DFT results

With GGA-PBEsol, we obtain for Cr_Cu in cuprite copper(I) oxide (1 in 16) a substitution energy of 0.26 eV.
Calculations on O_C (next to 6 W) in C2N3Ti2W3 (No. 156) (1 in 8) with GGA-PBEsol yield a substitution energy of 0.56 eV.
With r2SCAN+rVV10, we obtain for Cu substituting for W in hexagonal WSi2 (P6222) (1 in 9) a substitution energy of 2.89 eV.
With HSE, we obtain for Cd substituting for Sn in Y3SnC (Pm-3m) (1 in 8) (remark: doubtful: it includes the strain energy of another functional's geometry) a substitution energy of 0.96 eV.
With GGA-PBEsol, we obtain for P_Te (8-fold site) in Co2Te2Y7 (No. 44) (1 in 6) a substitution energy of 0.10 eV.
With vdW-DF2, we obtain for Bi_Sb (site 4 of 6) in GaIn5Sb6 (No. 8) (1 in 18) (remark: doubtful: it includes the strain energy of another functional's geometry) a substitution energy of 0.27 eV.
Calculations on S_As (site 1 of 2) in Al4As3Sb (No. 121) (1 in 15) with r²SCAN yield a substitution energy of 0.55 eV.
With r²SCAN, we obtain for Hf_Zn in IGZO (InGaZnO4) (No. 160) (1 in 4) a substitution energy of -1.89 eV.